First-principles data

| compound | space group | functional | result |
|---|---|---|---|
| In7Rh4Y3 | No. 12 | r2SCAN | interband ε2 at 3 eV 9.5; interband ε2 at 5 eV 7.1 |
| CoHfRh2 | No. 123 | r2SCAN | interband ε2 at 3 eV 27; interband ε2 at 5 eV 12 |
| Au6CuPt | No. 123 | r2SCAN | interband ε2 at 0.5 eV 100; interband ε2 at 0.75 eV 34; interband ε2 at 1 eV 15; interband ε2 at 1.25 eV 13; interband ε2 at 1.5 eV 13; interband ε2 at 2 eV 11 |
| CaLa2Ir9 | R-3m | r2SCAN | interband ε2 at 0.5 eV 96; interband ε2 at 0.75 eV 59; interband ε2 at 1 eV 51; interband ε2 at 1.25 eV 38; interband ε2 at 1.5 eV 38; interband ε2 at 2 eV 30 |
| Cr2Si2U | No. 139 | r2SCAN | interband ε2 at 3 eV 15; interband ε2 at 5 eV 8.7 |
| Al5S8 | No. 216 | r2SCAN | interband ε2 at 0.5 eV 13; interband ε2 at 0.75 eV 8.7; interband ε2 at 1 eV 3.1; interband ε2 at 1.25 eV 1.7; interband ε2 at 1.5 eV 1.6; interband ε2 at 2 eV 0.16 |
| AgAu2In3SrY2 | No. 38 | r2SCAN | interband ε2 at 3 eV 14; interband ε2 at 5 eV 4.5 |
| GaHf2Pd9 | No. 123 | r2SCAN | interband ε2 at 3 eV 19; interband ε2 at 5 eV 8.2 |